DFT results

We ran GLLB-SC on ZnGeH6 (#74) and found that its computed band gap is 1.07 eV.
When HfZr4O10 (#166) (at 4 GPa) is calculated with DFT-PBEsol, the computed band gap is 3.39 eV.
When TaHfN (#6) (ordered Pm structure with 50% unlike-atom pairs) is calculated with DFT (LDA), the computed band gap is 0.00 eV.
When cubic pyrochlore Y2Ge2O7 (+2.4% strain along the [111] axis, no transverse cell relaxation) is calculated with HSE06@PBE, the computed band gap is 4.72 eV.
We ran hybrid DFT (HSE06) on GaSb (Pa-3) (at 2 GPa) and found that its computed band gap is 0.00 eV. In experiments on GaSb (sphalerite, F-43m) at ambient pressure, the band gap is 0.72 eV.
When Cd5S3Se2 (#160) is calculated with DFT-PBE, the computed band gap is 0.64 eV.
When low quartz (SiO2) is calculated with GLLB-SC, the computed band gap is 9.80 eV. Experimentally, it has a band gap of 9.0 eV (quartz, approximate).
We ran HSE06@PBE on KPbCl3 (Pm-3m) and found that its computed band gap is 2.76 eV.